* 4H-zinc sulphide [P6$_{3}$mc, No. 186], P63mc starting geometry (form 2): PET-MAD-S 1.6 (machine-learned potential) energy relative to the P63mc (form 1) phase 1.00 meV/atom